BaRuIrAs2 in I-4m2, #119 by PBEsol (remark: without LO-TO splitting) → highest Γ-point phonon frequency 264 cm^-1